Simulation summary

- hexagonal La2O3 [P-3m1], N on O's site next to a vacancy of La, charge +2, at a 4-fold site of O, C1 symmetry, local vibrational mode: the highest of 3, mainly a stretch of O-N: r²SCAN (remark: its lab check passed, but had no case like this) ν_harm(¹⁵N) − ν_harm(¹⁴N) for isotopic substitution of the defect N -23.5 cm^-1, ¹⁶O → ¹⁸O isotope shift of the harmonic frequency for an O atom 1.25 Å from the defect N atom -28.4 cm^-1
- molybdenite (MoS2) [P6_3/mmc], oxygen–titanium complex (OS–TiMo), 2H polytype, at the measured lattice, charge 0, Cs symmetry, local vibrational mode: the highest of 4: r²SCAN Δω_harm (¹⁶O → ¹⁸O at the defect O) -26.3 cm^-1
- 4H-SiC, substitutional sulfur impurity at the silicon site (SSi), 4H polytype, charge +2, C3v symmetry, local vibrational mode: the 3rd highest of 3, mostly of atoms other than the defect's S, in a phonon gap: r²SCAN (remark: its lab check passed, but had no case like this) harmonic frequency shift Δω for ³⁴S relative to ³²S at the defect's sulfur site -1.5 cm^-1, Δν_harm (¹²C→¹³C, one C at 1.80 Å from defect S) -17.3 cm^-1
- wurtzite GaN [P6_3mc], iron–magnesium complex (FeGa–MgGa), charge -1, Cs symmetry, local vibrational mode: the 2nd highest of 3, in a phonon gap: r²SCAN (remark: its lab check passed, but had no case like this) ²⁴Mg → ²⁶Mg isotope shift of the harmonic frequency (defect Mg atom substituted) -6.1 cm^-1
- beta-Ga2O3 [C2/m], magnesium–nitrogen complex (MgGa–NO), charge +3, at a 6-fold site of Ga and a 3-fold site of O, C1 symmetry, local vibrational mode: the highest of 2: r²SCAN (remark: its lab check passed, but had no case like this) ν_harm(¹⁵N) − ν_harm(¹⁴N) for isotopic substitution of the defect N -21.3 cm^-1
- zircon-type HfSiO4, lanthanum–hydrogen complex (La(Hf)–H(i)), charge 0, C1 symmetry, local vibrational mode: the 2nd highest of 4, a bend or wag of H across its bond to O: r²SCAN ¹⁶O → ¹⁸O isotope shift of the harmonic frequency for an O atom 0.99 Å from the defect H atom -3.3 cm^-1
- rutile GeO2 [P42/mnm], Al on Ge's site next to interstitial H, charge 0, C1 symmetry, local vibrational mode: the 2nd highest of 4, a bend or wag of H across its bond to O: r²SCAN Δω_harm (H→D at the defect) -343.6 cm^-1, harmonic H/D frequency ratio with the defect's H replaced by D 1.373, ¹⁶O → ¹⁸O isotope shift of the harmonic frequency for an O atom 0.98 Å from the defect H atom -1.7 cm^-1
- wurtzite AlN, boron–nitrogen complex (B(Al)–N(i)), charge +2, Cs symmetry, local vibrational mode: the 5th highest of 5, in a phonon gap: r²SCAN (remark: its lab check passed, but had no case like this) Δω_harm (¹¹B→¹⁰B at defect B) 3.4 cm^-1